First-principles data

crystal & symmetry & method & mean atomic volume [Å3/atom] \\
\hline
Sn3PtTe8 & P-3m1 & PBE & 30.2 \\